{"formula": "natrochalcite-type RbH3Cu2S2O10", "case": "at the lattice parameters of KH3Cu2S2O10", "xc": "B3PW91", "magnetic moment [μB/atom]": 0.11}